DFT results

[optPBE-vdW] Au2HgGeS2Te2 [C2]: calculated minimum direct energy gap = 0.991 eV
[HSE06] Pt3Ti2 [C2/m, no. 12]: heat of formation = -1.04 eV/atom